Computed values

optB88-vdW//rev-vdW-DF2 run on CHCCHCO* on Si-terminated CoSi2(111) (remark: the same calculation in rev-vdW-DF2 missed its lab check on binding energies) finished: ΔG_ads (harmonic approximation, 200 °C, 10 Pa) = -1.42 eV, ΔG_ads (harmonic approximation, 300 °C, 10 Pa) = -1.09 eV, ΔG_ads (harmonic approximation, 400 °C, 10 Pa) = -0.76 eV
rev-vdW-DF2 run on Al/Ir-terminated IrAl(110) with adsorbed CH4 (remark: this method missed its lab check on binding energies) finished: ΔG_ads (harmonic approximation, 200 °C, 10 Pa) = 0.69 eV, ΔG_ads (harmonic approximation, 300 °C, 10 Pa) = 0.84 eV, ΔG_ads (harmonic approximation, 400 °C, 10 Pa) = 0.99 eV